DFT (r2SCAN) gives Cr3Si-type Mo3Sn a magnetic moment per atom of 0.00 Bohr magnetons per atom. r2SCAN+rVV10 predicts that the (131) surface plane of SO2F2 [Fmm2] has a surface energy per unit area of 0.12 J/m².